[RPA@r2SCAN] P1 Sn1 W2 (P4mm, no. 99): ΔH_f = 0.04 eV/atom